Computed values

TlGaF6 [P312] / optB86b-vdW / net magnetic moment μ: 0.0 Bohr magnetons per atom